Si(111), with one H on each top Si atom, etch step (*Si)GeCl3 + Cl(g) → *Si• + GeCl4(g) (Cl• breaking the last Ge-Si back bond, from the Ge side), 1.15 nm² cell / HSE06-D3(BJ)//r2SCAN+rVV10 with a ωB97M-V cluster correction (remark: r2SCAN+rVV10 missed its lab check on barriers; its electronic state is in doubt; semilocal DFT tends to lower or remove radicals' barriers; the saddle covers only a later part of the step; the saddle covers only part of the step) / reverse barrier (from the adsorbed products): 0.81 eV
low-density non-crystalline SiO₂, reaction Si-O + HF → Si-F + H-O of one molecule with one Si-O bond, via the lowest-energy TS located among the bonds studied / r2SCAN on r2SCAN+rVV10 geometries (remark: barely checked against measurements; the glass is a bond-switching model; probably about 0.2 eV too low, to judge by coupled cluster on molecules; the attacked bond doesn't fully break) / activation barrier (from the molecule's lowest state beside the bond): 0.74 eV
atomic N adsorbed on diamond(100)-(2×1), with one H on each dimer atom, coverage 0.99 per nm², reacted: NH (with H from the surface, on C) / HSE06-D3//r2SCAN+rVV10 (remark: not checked against measurements; other products may be lower) / reactive adsorption energy from the gas (negative if exothermic): -3.03 eV
clean Mo(110) single-crystal surface, ordered monolayer of the phosphonic acid C12H24F3O3P (R-PO(OH)2 → RPO3H* + ½ H2, R = 12,12,12-trifluorododecyl), 3.58 × 10¹⁴ molecules/cm², 1 per cell / optB88-vdW on rev-vdW-DF2 geometries (remark: not checked against measurements; noisy by about 0.05 eV) / work function of the uncoated surface: 4.85 eV
Ir(cyclo[CH2CH2CHCHCH2CHCHCH]) adsorbed on Al/Ir-terminated IrAl(110) / rev-vdW-DF2 (remark: this method missed its lab check) / formation energy (against Ir(s), CH4(g) and H2(g)): 7.50 eV
isolated system of one neutral iron atom and one neutral ruthenium atom, pair energy minus the sum of the isolated-atom energies, lowest state found / scalar-relativistic r2SCAN (remark: not checked against measurements) / interaction energy (1.2 Å apart): 33.69 eV / interaction energy (1.3 Å apart): 18.41 eV / interaction energy (1.4 Å apart): 9.566 eV / interaction energy (1.5 Å apart): 4.561 eV / interaction energy (1.6 Å apart): 1.293 eV / interaction energy (1.8 Å apart): -1.448 eV
pristine AlN(101̄0), Si atom (in C4H12NSi; bonded to 2 C and N, and to N of the surface) of reacted SiMe2(NMe2)2 (split into C4H12NSi (on Al and N) and C2H6N (on Al)), areal coverage of 1.08 per square nanometer / r2SCAN ΔSCF on r2SCAN+rVV10 geometries (remark: its lab check passed, but had no case like this; other products may be lower) / core-level Si 2p3/2 binding energy (from the vacuum level of the adsorbate-free surface, calibrated to one measured line): 106.17 eV
orthorhombic ZrO₂ (Pca2₁, #29), Auᵢ / r²SCAN (remark: this charge state isn't settled) / distance from the Au atom to its nearest neighbour, O (charge -3): 2.41 Å
low-density amorphous structure of InGaZnO₄ at 5.24 grams per cubic centimetre, O atom (bonded to 1 In and 2 Ga; 2.97 Å from the defect) at an O vacancy (charge +2; the missing O was bonded to 2 Ga and 1 Zn; nearest metals Zn at 1.7 Å, Ga at 2.6 Å, Ga at 2.8 Å, Ga at 3.6 Å and Ga at 3.7 Å) / r²SCAN (remark: such values missed their lab check; a learned potential made the glass; includes a lasting rearrangement of the glass) / quadrupole coupling C_Q of ¹⁷O: 5.93 MHz / field-gradient asymmetry η: 0.32
H segregated to the coincidence interface between Ru(0001) and N-terminated wurtzite AlN(0001̄), lowest-energy interstitial position, area per solute 0.76 nm², commensurate at 4:3 surface cells, twist angle of 30°, in-plane strains of 0.5% and 0.5% in AlN / r²SCAN (remark: not checked against measurements; an idealized interface, with no sites tried inside the AlN) / segregation energy from an interstitial site in bulk Ru (negative if bound): -0.07 eV
isolated system of one neutral argon atom and one neutral tellurium atom, lowest state identified, spin-unrestricted SCF / scalar-relativistic CCSD(T) (remark: unlike r2SCAN's) / net number of unpaired spins (0.9 Å apart): 0.00
vacuum-separated HfO₂ (112) slab containing 4 cation planes and constructed from the tetragonal structure (space group P42/nmc), Miller indices referred to a 3.6 × 3.6 × 5.2 Å cell, clean surface / one-shot HSE06 on r2SCAN+rVV10 orbitals and geometries (remark: not checked against measurements) / energy of the crystal that it was cut from relative to the bulk monoclinic (P21/c) phase: 155.5 meV per cation
Zr6CoAs2 (P-62m), r2SCAN structure / r2SCAN + Boltzmann transport with a constant mean free path (remark: this method missed its lab check; so anisotropic that a polycrystal's value can lie far from the mean) / ordinary weak-field Hall coefficient at 295 K (negative if electron-like) (field along a): -1.04 ×10⁻¹⁰ m³/C / ordinary weak-field Hall coefficient at 295 K (negative if electron-like) (field along c): 9.71 ×10⁻¹⁰ m³/C / ordinary weak-field Hall coefficient at 295 K (negative if electron-like) (averaged over directions): 2.54 ×10⁻¹⁰ m³/C
antipolar orthorhombic (Pbca) Hf0.75Zr0.25O2 with uncompensated vacancies on 3.12% of the O sites, stress-free, one quasi-random Hf24Zr8O62 cell / r²SCAN (remark: not checked against measurements) / shortest edge of the pseudocubic cell: 5.017 Å / middle edge of the pseudocubic cell: 5.054 Å / longest edge of the pseudocubic cell: 5.238 Å
non-crystalline Al₂O₃ with 7.2 F atoms per square nanometre, reaction Al(CH3)* + F* + CH4(g) → Al(CH3)2* + HF(g) at a top Al atom (originally bonded to 2 O and 2 F), 1.11 nm² surface cell / r2SCAN+rVV10 (remark: not checked against measurements; a state may be metastable; one patch of a glass that a learned potential made; the surface is metastable, as it has a lower form) / reaction energy of the ligand's uptake: 2.49 eV
monoclinic ordered Hf₀.₅Zr₀.₅O₂ (Pc, #7), Ga_{Hf}–V_{O} center, polar orthorhombic phase, Hf and Zr in alternate (001) planes, charge -1, on the O site with 2 Hf at 2.04 to 2.14 Å and 1 Zr at 2.17 Å, atom: Hf with 6 O at 2.01 to 2.24 Å, 2.2 Å from the defect / r²SCAN / Bader charge of Hf (ground state): 2.56 e / change in the Bader charge of Hf (from the perfect crystal): -0.11 e
the first transition state in the aqueous oxidation of the Si-As bond of Si(OH)3-AsH2 (a cluster model of arsenic-doped silicon) by peracetic acid, 3 further explicit waters, etchant at 1 mol/L, multistep oxidation; at this point: As-O forms and O-O breaks / ωB97M-V/SMD//B3LYP-D4 / Si-As Wiberg bond order (bond to the leaving group): 0.85 / intrinsic atomic orbital charge on the central Si: 1.65 e / intrinsic atomic orbital charge on the leaving As: -0.02 e
alpha-BeO, La_{Be} / HSE (remark: this charge state isn't settled) / distance from the La atom to its nearest neighbour, O (charge -2): 2.19 Å / displacement of the La atom from the lattice site (charge -2): 0.33 Å / distance from the La atom to its nearest neighbour, O (charge -3): 2.21 Å / displacement of the La atom from the lattice site (charge -3): 0.34 Å
thermal ALD of RuAl on Al-terminated RuAl(100) from Ru(acac)2(CO)2, then Al(CH3)3, doses: 10 Pa for 2 s then 100 Pa for 10 s, with 5 s purges, acac: acetylacetonate / a mean-field microkinetic model on rev-vdW-DF2 (worse than guessing on published processes) (remark: this model missed its lab check; the model has no sink for the precursor's carbon, so any that stays limits growth; saturation is unsure, as dense layers rebuild the surface; the cycles deposit an excess of the co-reactant's metal, with solid Al2O3 favoured; the co-reactant alone keeps depositing its own metal; not yet steady) / net Al growth per cycle (400 °C): 3.6 atoms/nm² / net Ru growth per cycle (400 °C): 0.040 atoms/nm²
bare Co(0001), Cl atom (bonded to Hf, and to Co of the surface; one of 2 alike) of intact adsorbed HfCl4, coverage 1.19 per nm² / PBEsol ΔSCF on r2SCAN+rVV10 geometries (remark: its lab check passed, but had no case like this) / core-level Cl 2p3/2 binding energy (from the Fermi level, calibrated to one measured line): 198.56 eV
uncovered (110) face of tungsten, C atom (bonded to H and 2 C, and to W of the surface; one of 3 alike) of intact adsorbed aniline, areal coverage of 0.88 per square nanometer / RPBE ΔSCF on r2SCAN+rVV10 geometries (remark: not checked against measurements) / core-level C 1s binding-energy shift (relative to C bonded to H and 2 C in gaseous aniline, 1.39 and 1.40 Å from its heavy neighbours, after adding the adsorbate-free surface's work function): -0.88 eV
isolated system of one neutral copper atom and one neutral antimony atom, Φ = V/V_C, with V_C the bare-nucleus Coulomb repulsion, lowest electronic state found / scalar-relativistic r2SCAN (remark: not checked against measurements) / screening function (2.2 Å apart): -0.000211
hexagonal Zr₅Al₄ (P6₃/mcm, #193), r²SCAN geometry / PBEsol + Boltzmann transport with a constant mean free path (remark: not checked against measurements) / transverse orbital magnetoresistance Δρ/ρ (averaged over three axes, with field times mean free path at 100 T nm): 3.4 % / transverse orbital magnetoresistance Δρ/ρ (averaged over three axes, with field times mean free path at 1000 T nm): 52 % / longitudinal orbital magnetoresistance Δρ/ρ (averaged over three axes, with field times mean free path at 100 T nm): 1.5 % / longitudinal orbital magnetoresistance Δρ/ρ (averaged over three axes, with field times mean free path at 1000 T nm): 19 %
adsorbed SiCl₂ on hydroxylated anatase-TiO₂(001), 4.7 terminal OH/nm², molecular adsorbate, areal density 0.78 nm⁻² / rev-vdW-DF2//r2SCAN+rVV10 (remark: not checked against measurements; the gap nearly closes, so it's sensitive to the cell and method; the real surface's reconstruction is left out; a bond of the surface opens) / adsorption energy (negative if bound): -2.92 eV
gas-phase reaction GeH4 + NH3 → GeH3(NH2) + H2 / transition-state theory on ωB97M-V//PBE0-D3(BJ) (remark: not checked against measurements; the barrier from the reactants' complex may be much higher) / log10 of the rate per molecule in s⁻¹ under 100 Pa of the co-reactant (200 °C): -20.0 / log10 of the rate per molecule in s⁻¹ under 100 Pa of the co-reactant (300 °C): -15.8 / log10 of the rate per molecule in s⁻¹ under 100 Pa of the co-reactant (400 °C): -12.9
gas-phase reaction LaCl3(AsH3) → LaCl3 + AsH3 / a collision-limit estimate on CCSD(T)//PBE0-D3(BJ) (remark: not checked against measurements) / log10 of an upper bound on the high-pressure rate constant in s⁻¹ (200 °C): 10.7 / log10 of an upper bound on the high-pressure rate constant in s⁻¹ (300 °C): 11.8 / log10 of an upper bound on the high-pressure rate constant in s⁻¹ (400 °C): 12.6
gas-phase reaction between HfF₄ and atomic H yielding HfF₃ and HF by abstraction / CCSD(T)//ωB97X-D3(BJ) (remark: the same calculation in ωB97M-V missed its lab check on transition metals' reaction enthalpies; strong spin-orbit coupling is left out) / reaction enthalpy at 298 K: 98.7 kJ/mol
AlMe2Cl adsorbed on fluorinated bixbyite In2O3(111), with 3.4 bridging F per nm², coverage 0.56 per nm², intact / HSE06-D3//r2SCAN+rVV10 (remark: not checked against measurements; at best metastable, as a reacted form is lower in r2SCAN+rVV10) / adsorption energy (against half a free [AlMe2Cl]2 molecule): -1.79 eV
interstitial H in non-crystalline Ga-Zn oxide of metal ratio Ga:Zn = 2:1, E_F at the CBM, referenced to ½H₂ / HSE06 (relaxed in HSE06) (remark: a learned potential made the glass; not checked against measurements) / standard deviation over sites of the formation energy (charge +1): 0.24 eV / standard deviation over sites of the formation energy (charge -1): 0.39 eV / standard deviation over sites of the formation energy (charge -1, counting only the hydride at -1): 0.35 eV
COH* → CO* + H* on Al/Rh-terminated RhAl(110) / rev-vdW-DF2 (remark: not checked against measurements) / reaction energy (each species adsorbed separately): -1.50 eV
LiTaO3 (R3c), LiNbO3-type structure, in shear on (01-12) along [0-111], other stresses relaxed / r²SCAN / shear modulus (at small strain): 87 GPa
H2S adsorbed on GaN(0001), with three Cl for every four top Ga atoms, coverage 0.95 per nm², intact / ωB97M-V//r2SCAN+rVV10 (remark: not checked against measurements; the slab has an unscreened polarization field; a bond of the surface opens) / adsorption energy (negative if bound): -0.41 eV